Computed values

Within HSE06 on r2SCAN geometries, an O atom (bonded to 1 In and 2 Zn; 3.56 Å from the defect) at interstitial H (charge -1; as a hydroxyl; nearest metals Ga at 2.5 Å, Ga at 2.7 Å, In at 2.7 Å, Ga at 3.3 Å and Zn at 3.3 Å) in low-density a-InGaZnO4 model with ρ = 5.24 g·cm⁻³ (remark: such values missed their lab check; a learned potential made the glass; metals trap two of the electrons, and in HSE06 such forms are almost never as stable as charge +1; includes a lasting rearrangement of the glass) is found to have a C_Q(¹⁷O) of 4.11 MHz.